First-principles data

transition-state theory on HSE06-D3(BJ)//r2SCAN+rVV10 gives MoO2Cl2 adsorbed on a full inhibitor layer of (dimethylamino)trimethylsilane (bound by SiMe3(NMe2) + H* → SiC3H9* + C2H7N; 2.5 per nm²), less one molecule per cell, on alpha-cristobalite SiO2(101) with 4.9 surface hydroxyls per nm² present as single silanols (supercell area of 1.63 nm²) (remark: not checked against measurements; with estimated vibrations) an activation energy of non-dissociative desorption at 400 °C (Arrhenius) of 0.83 eV, a lg(k_des/s⁻¹), molecular desorption, T = 250 °C of 10.1, a lg(k_des/s⁻¹), molecular desorption, T = 400 °C of 11.9 and a lg(k_des/s⁻¹), molecular desorption, T = 550 °C of 13.0.